{"formula": "Ge-IV", "case": "(110) surface plane, 4.9 Å film, hydrogen-capped", "xc": "rSCAN", "remark": "doubtful: it includes the strain energy of another functional's geometry", "surface energy γ relative to the bulk crystal and gas-phase H₂ [J m⁻²]": 0.276}
{"formula": "3C-SiC", "sg": "F-43m", "case": "(110) surface, 15.5 Å film, hydrogen-capped", "xc": "DFT-r2SCAN", "remark": "doubtful: it includes the strain energy of another functional's geometry", "surface energy γ relative to the bulk crystal and gas-phase H₂ [J m⁻²]": -0.044}